Computed values

r²SCAN run on Al2B2P3Sb (space group R3m) finished: formation energy = -0.24 eV/atom
GGA-PBEsol run on TaVMn4Ga2 (space group I4/mmm) (remark: doubtful) finished: formation energy = -0.22 eV/atom
GGA-PBEsol run on CuSbSn (space group P4/nmm) finished: formation energy = 0.06 eV/atom
rVV10 run on ordered In0.5Ga0.5O (space group P3m1) finished: formation energy = -1.31 eV/atom
r²SCAN+SOC run on BeZn3Se3Te (space group R3m) (remark: doubtful: it includes the strain energy of another functional's geometry) finished: formation energy = -0.71 eV/atom
r²SCAN run on Co3BeTa2 (space group R-3m) finished: formation energy = -0.17 eV/atom
MACE-MPA-0 (machine-learned potential) run on AlInAgMg (space group Cm) finished: formation energy = -0.03 eV/atom
PBEsol+SOC run on AgPd3Hf2 (space group P4mm) (remark: doubtful: it includes the strain energy of another functional's geometry) finished: formation energy = -0.68 eV/atom
r²SCAN+rVV10 run on LuNi4Au (space group F-43m) finished: formation energy = -0.38 eV/atom
PET-MAD-S 1.6 (machine-learned potential) run on Al2In3SbTe6 (space group C2/m) finished: formation energy = -0.33 eV/atom
GGA-PBEsol run on TiNbGe (space group I4/mmm) finished: formation energy = -0.57 eV/atom
RPA@r²SCAN run on Mo2VTa (space group C2/m) finished: formation energy = -0.07 eV/atom
LDA run on Ca2Os2Ge2C (space group C2/m) (remark: doubtful: it includes the strain energy of another functional's geometry) finished: formation energy = -0.42 eV/atom
r²SCAN run on BiLaO2S (space group P3m1) finished: formation energy = -2.26 eV/atom
SevenNet-l3i5 (machine-learned potential) run on MoNbN (space group P4/nmm) finished: formation energy = -0.75 eV/atom
HSE run on ordered Zr0.5Ti0.5Se1.5Te0.5 (space group P3m1) (remark: doubtful: it includes the strain energy of another functional's geometry) finished: formation energy = -1.30 eV/atom
GGA-PBEsol run on zirconium silicate (space group I41/amd) finished: formation energy = -3.25 eV/atom [lab value: formation enthalpy -2033.4 kJ/mol (zircon)]
PET-OMAD-S (machine-learned potential) run on Mg3SnSe4 (space group I-42m) finished: formation energy = -0.91 eV/atom
LDA run on Al2CuMn (space group P4/mmm) finished: formation energy = -0.27 eV/atom
vdW-DF-cx run on ordered Hf0.25Zr0.5Ti0.25O2 (space group Cmm2) (remark: doubtful: it includes the strain energy of another functional's geometry) finished: formation energy = -3.55 eV/atom
r²SCAN run on Mg3Cd3S5Te (space group P3m1) finished: formation energy = -1.16 eV/atom
RPA@r²SCAN run on MgCa2O3 (space group P-3m1) finished: formation energy = -3.10 eV/atom
LDA run on AlAg2F5 (space group Immm) (remark: doubtful: it includes the strain energy of another functional's geometry) finished: formation energy = -2.42 eV/atom
r²SCAN run on PdNi2Sc9 (space group Immm) finished: formation energy = -0.30 eV/atom
GGA-PBEsol run on triclinic ruthenium tetraphosphide finished: formation energy = -0.53 eV/atom
PET-OMAD-S+D3(BJ) (machine-learned potential) run on Ca3S2Te (space group P-3m1) finished: formation energy = -2.13 eV/atom
HSE run on CdInAlTe4 (space group I-4) finished: formation energy = -0.56 eV/atom
GGA-PBEsol run on Ca2SiS4 (space group Ama2) finished: formation energy = -1.57 eV/atom
GGA-PBEsol run on ordered Mg0.25Hg0.75O (space group Cmcm) finished: formation energy = -0.82 eV/atom
LDA run on InSnCrF6 (space group P3) finished: formation energy = -2.40 eV/atom
HSE run on ZnIrLaY (space group F-43m) finished: formation energy = -0.57 eV/atom
r²SCAN+rVV10 run on CoSn (space group P21/m) finished: formation energy = 0.21 eV/atom [lab value: CoSn (P6/mmm): formation enthalpy -7 kcal/mol (298 K)]